First-principles data

A beryllium–beryllium defect pair (BeB–BeB) in h-BN (at the measured lattice, charge -1, spin 1/2, about C2 symmetry, nucleus: B with 3 N at 1.42 to 1.45 Å, 3.13 Å from the atom with the most spin) was studied in HSE06 hybrid DFT (remark: in a test radical the isotropic part was over 25% off the all-electron value), where its smallest-magnitude principal value of the ¹¹B hyperfine tensor equals 0.06 MHz, its intermediate-magnitude principal value of the ¹¹B hyperfine tensor equals -0.58 MHz, its largest-magnitude principal value of the ¹¹B hyperfine tensor equals -1.74 MHz and its core contribution to A_iso(¹¹B) equals -0.40 MHz.